Calculated properties

Mg2Zr5O12 in P-1 by DFT (r2SCAN) -> modulus of rigidity 76 GPa, E 200 GPa